* clean Cu(100), ordered monolayer of the thiol C6H6S (R-SH → RS* + ½ H2, R = phenyl), 5.26 molecules per nm², 2 per cell: rev-vdW-DF2 (remark: not checked against measurements; without the metal adatoms that real thiolates bind) grafting energy per molecule from the vapour onto the ungrafted surface (favourable when negative) -1.69 eV, reaction energy per unit area relative to the uncoated surface and gas-phase molecules (negative = favorable) -8.9 eV/nm²
* amorphous In-Ga-Zn oxide (In:Ga:Zn = 2:1:1), In atom (bonded to 5 O; to 6 O without the defect; 2.55 Å from the defect) at interstitial H (charge -1; as a hydroxyl; nearest metals In at 2.6 Å, In at 2.6 Å, Ga at 2.6 Å, In at 3.0 Å and In at 3.1 Å): HSE06 on r2SCAN geometries (remark: such values missed their lab check, which had only other elements; a learned potential made the glass; it may ionize in a larger cell; metals trap two of the electrons, and in HSE06 such forms are almost never as stable as charge +1; includes a lasting rearrangement of the glass) ¹¹⁵In C_Q -208 MHz
* chromium ad-atom on a free-standing single sheet of hexagonal BN: r2SCAN+rVV10 (remark: the conduction band edge is a weakly bound state; such values missed their lab check) E_CBM - E(0/+1) 4.11 eV
* Ru(EtCp)2 adsorbed on Ru(0001) precovered with 10.1 H per nm², 1.59 nm² cell: rev-vdW-DF2 (remark: the search may have missed a lower arrangement of the layer) shortest C–Ru bond length between adsorbate and surface 2.37 angstrom, shortest H–Ru bond length between adsorbate and surface 1.98 angstrom, longest C-C bond length in the adsorbate 1.53 angstrom, max. Ru-C bond length (adsorbate) 2.23 angstrom, C–H bond length in the adsorbate 1.15 angstrom
* a-GaZnO (Ga:Zn = 1:5), Zn atom (neighbours O at 1.89, 1.96, 2.06 and 2.15 Å; nearest metal Zn at 2.69 Å; 4.09 Å from the defect) at interstitial H (charge 0; as H on metal; nearest metals Zn at 1.6 Å, Zn at 1.7 Å, Zn at 2.6 Å, Zn at 2.7 Å and Ga at 3.3 Å): LAK on r2SCAN geometries (remark: a learned potential made the glass; the structure isn't a minimum in HSE06; this form is never the stable one in HSE06) l = 0 component of the spin population in the atom's PAW augmentation sphere -0.003 electrons, atomic p spin population (PAW sphere) -0.002 electrons, d contribution to the atomic spin moment inside the PAW sphere 0.018 electrons
* gas-phase ion-pair formation e⁻ + AsMe2(NHMe) → AsMe(NHMe)⁺ + CH3⁻ + e⁻: r2SCAN-D4//ωB97X-D3(BJ) (remark: not checked against measurements) thermochemical threshold E_th(0 K) 9.08 eV
* bare bixbyite Y2O3(111), reaction Y* + SiF4(g) → [1 Si in Y's place, with 1 F adsorbed]* + YF3(g) at a top Y atom (originally bonded to 5 O), 1.94 nm² cell: RPBE//r2SCAN+rVV10 (remark: not checked against measurements) conversion energy ΔE_conv 0.05 eV
* the first transition state in the aqueous cleavage of the Si-N bond of Si(OSi(OH)3)(OH)2-NHSiH3 (a cluster model of nitride with silica on it) by acid hydrolysis with H3O⁺, 3 further explicit waters, etchant at 1 mol/L, associative path; at this point: Si-O forms: ωB97M-V/SMD//B3LYP-D4 WBI of the Si–N bond to the leaving group 0.51, IAO net charge q(Si) of the central atom 1.89 e, IAO partial charge of the leaving nitrogen atom -0.95 e, Wiberg bond index of the forming Si–O bond 0.21
* ordered Sc0.125Al0.875N in Cm, monoclinic, Co_{i}, an ordered alloy: r2SCAN meta-GGA (remark: a lower state may be missing) number of unpaired electrons in the +3 charge state 0.0, number of unpaired electrons in the +2 charge state 1, number of unpaired electrons in the +1 charge state 2, number of unpaired electrons in the 0 charge state 1, number of unpaired electrons in the -1 charge state 0.0, on-site magnetic moment of Co in the +2 charge state, integrated over the PAW sphere 0.88 μB
* pseudomorphic Ti/Ta(100), 3 monolayers: r2SCAN+rVV10 surface work function 3.40 eV, nearest-neighbour distance between first-layer atoms and substrate Ta atoms 2.84 angstrom, abs(m_s) per atom in the topmost layer, Hirshfeld partitioning 0.48 μB, d-band center of the top layer relative to the Fermi level 1.06 eV
* reaction WBr5(g) + 3/2 Si3H8(g) → WSi2(s) + 5/2 SiBr2(g) + 6 H2(g): r2SCAN+rVV10//rev-vdW-DF2 (remark: this method missed its lab check, putting depositions too far uphill) electronic reaction energy ΔE_r -0.49 eV, Gibbs free energy of reaction at 200 °C and 1 bar partial pressure of each gas -4.07 eV, Gibbs free energy of reaction at 300 °C and 1 bar partial pressure of each gas -4.74 eV, Gibbs free energy of reaction at 400 °C and 1 bar partial pressure of each gas -5.41 eV
* low-cristobalite SiO2 (101) facet terminated by single silanols at 4.9/nm², surface O atom (bonded to Si, and to Mo of the adsorbate; 0.4 Å below the adsorbate-free surface's top heavy atom) beside the adsorbed product of the step O-Mo(NtBu)2(NMe2)* → O-Mo(NtBu)(NMe2)(NH)* + Me2C=CH2 (earlier: Mo(NtBu)2(NMe2)2 binds at O-H and loses NMe2 as HNMe2), coverage 0.61 per nm²: HSE06 ΔSCF on r2SCAN+rVV10 geometries (remark: its lab check passed, but had no case like this; the product may have lower forms) O 1s XPS binding energy referred to the vacuum level of the surface before adsorption and calibrated to a single measured peak 536.75 eV, O 1s binding energy shift relative to the substrate peak -1.20 eV
* cyclo[CH(SiCl2)CHCHCHCH]* to cyclo[CH(SiCl)CHCHCHCH]* + Cl* over Ni-terminated δ-Ni2Si(100) (axes b < a < c): RPBE//rev-vdW-DF2 (remark: not checked against measurements) reaction energy with each species adsorbed separately -0.03 eV
* amorphous form of InGaZnO4, In atom (with a share of the trapped electrons; neighbours O at 2.06, 2.20 and 2.25 Å; nearest metal Zn at 2.48 Å; 4.01 Å from the defect) at interstitial H (charge -1; as a hydroxyl; nearest metals Zn at 2.2 Å, Zn at 2.4 Å, In at 2.8 Å, Ga at 2.9 Å and Zn at 3.1 Å): LAK ΔSCF on r2SCAN geometries (remark: not checked against measurements; a learned potential made the glass; metals trap two of the electrons, and in HSE06 such forms are almost never as stable as charge +1; includes a lasting rearrangement of the glass; without the cell's charged background, about 0.2 eV higher per unit of positive charge) In 3d core-level binding energy shift relative to the In average in the defect-free film -0.51 eV
* reaction Al(MeCp)I2* → Al(MeCp)I* + I* on Al/Sc-terminated Al3Sc(111): RPBE//rev-vdW-DF2 (remark: this method puts whole depositions too far uphill; an adsorbate has partly split) reaction energy with each species adsorbed separately -0.34 eV
* CH3CH(CH3)NCHCHNC(CH2)CH3 on Ni/Si-terminated NiSi(111): detailed balance with unit sticking on r2SCAN+rVV10//rev-vdW-DF2 (remark: the same calculation in rev-vdW-DF2 missed its lab check on binding energies) log10(k_des/s⁻¹) at 200 °C -28.8, log10(k_des/s⁻¹) at 300 °C -20.1, log10(k_des/s⁻¹) at 400 °C -14.0
* dissociation of adsorbed C2H5 into CH3CH* and H* on Si-terminated CoSi2(111): RPBE//rev-vdW-DF2 activation barrier relative to the adsorbed reactant 0.79 eV
* C2H2* → 2 CH* on Si-terminated Mo5Si3(110): r2SCAN+rVV10//rev-vdW-DF2 (remark: the same calculation in rev-vdW-DF2 missed its lab check) activation barrier relative to the adsorbed reactant 1.69 eV, transition-state energy referenced to the vapor-phase reactant -1.25 eV
* an isolated pair of neutral O and In atoms, lowest electronic state found, spin-unrestricted: scalar-relativistic r2SCAN expectation value of the total spin-squared operator S² at r = 0.2 Å 0.77, expectation value of the total spin-squared operator S² at r = 0.25 Å 0.76, expectation value of the total spin-squared operator S² at r = 0.3 Å 0.76, expectation value of the total spin-squared operator S² at r = 0.35 Å 0.76, expectation value of the total spin-squared operator S² at r = 0.4 Å 0.76, expectation value of the total spin-squared operator S² at r = 0.45 Å 0.76
* SiH(NMe2)3 adsorbed on bare Si0.5Ge0.5(100), with buckled dimers (p(2×2)), coverage 0.82 per nm², intact: r2SCAN+rVV10 (remark: one random arrangement of the alloy) shortest bond from adsorbate N to surface Si 1.97 angstrom, largest change in Si–N bond distance upon adsorption 0.178 angstrom, largest change in C–N bond distance upon adsorption 0.049 angstrom, largest change in Si–H bond distance upon adsorption -0.016 angstrom
* monoclinic ZrO2 in P21/c, Cl on O's site next to F on O's site, charge +2, on the O site with 3 Zr at 2.05 to 2.16 Å, atom: F with 3 Zr at 2.16 to 2.43 Å, 4 O at 2.54 to 2.63 Å and 1 Cl at 2.71 Å, part of the defect: r2SCAN ΔSCF (remark: such values missed their lab check, which had only other elements) F 1s BE shift referenced to the fluorine-on-oxygen defect with charge +1 -0.12 eV, F 1s BE shift due to initial-state effects, relative to the F-on-O defect at q = +1 -0.05 eV, final-state component of the F 1s CLS (vs. F_O with q = +1) -0.07 eV
* Hf0.5Zr0.5O2 (polar orthorhombic Pca2₁) doped with Ca on 3.12% of the cation sublattice and charge-balanced by vacancies on 1.56% of O sites, clamped to the polar phase's (111) plane at 0% biaxial strain, in its own lowest orientation, one quasi-random Zr16Hf15CaO63 cell: DFT (PBEsol) (remark: not checked against measurements) shortest cell edge in the pseudocubic setting 5.044 angstrom, intermediate axis length of the pseudocubic unit cell 5.076 angstrom, longest pseudocubic lattice parameter 5.243 angstrom
* Si(100)-(2×1), with one Cl on each dimer atom, reaction HfCl4 → HfCl3* + Cl* (opening one of the surface's Si-Si bonds), 1.18 nm² cell, gas at 10 Pa: transition-state theory on rev-vdW-DF2//r2SCAN+rVV10 (remark: this method missed its lab check on sticking probabilities; a higher saddle may lie on the way; a lower path may exist; the product can fall back, so it assumes a further step that takes 1 s; the saddle covers only part of the step; with estimated vibrations) base-10 logarithm of the per-site net rate in s⁻¹ at 150 °C, assuming no competing reactions -34.9, base-10 logarithm of the per-site net rate in s⁻¹ at 250 °C, assuming no competing reactions -30.6, base-10 logarithm of the per-site net rate in s⁻¹ at 350 °C, assuming no competing reactions -27.6, base-10 logarithm of the per-site net rate in s⁻¹ at 450 °C, assuming no competing reactions -25.5
* amorphous In-Zn oxide (In:Zn = 2:1), O atom (bonded to 2 In and 1 Zn; 2.94 Å from the defect) at interstitial H (charge +1; as a hydroxyl; nearest metals In at 2.4 Å, In at 2.7 Å, In at 2.8 Å, In at 2.9 Å and In at 3.3 Å): r2SCAN meta-GGA (remark: such values missed their lab check; a learned potential made the glass) ¹⁷O C_Q 4.69 MHz, η (EFG) 0.89